{"compound": "Ba2PdO3", "space_group": "Immm", "system": "(001) surface, 19.8 Å film", "method": "DFT (r2SCAN)", "mean distance to the nearest neighbour [Å]": 2.260, "distance between the film's outermost nuclei [Å]": 17.41, "shortest distance between two atoms [Å]": 2.045}
{"compound": "hexagonal Al3La3Si2Zn(10-10) slab", "space_group": "P-62m, No. 189", "system": "film thickness 6.2 Å", "method": "DFT (PBEsol)", "work function [eV]": 2.63}
{"compound": "tetragonal Cu2HfTi3", "space_group": "P4mm, No. 99", "method": "DFT (r2SCAN)", "lattice constant a [Å]": 3.002, "lattice constant c [Å]": 10.67}
{"compound": "Cd3Hg9S10Se2", "space_group": "Pm", "method": "PET-OMAD-S (machine-learned potential)", "volume [Å³/atom]": 25.7}